First-principles data

amorphous Ga-Zn-O with Ga:Zn = 1:5, O atom (bonded to 2 Ga and 2 Zn; 3.05 Å from the defect) at an O vacancy holding one H (charge -1; as H on metal; the missing O was bonded to 1 Ga and 3 Zn; nearest metals Zn at 1.4 Å, Zn at 1.9 Å, Zn at 2.0 Å, Ga at 2.3 Å and Zn at 3.3 Å) / LAK on r²SCAN geometries (remark: such values missed their lab check; a learned potential made the glass; it may ionize in a larger cell; metals trap two of the electrons, and in HSE06 such forms are almost never as stable as charge +1) / quadrupole coupling C_Q of ¹⁷O: 2.71 MHz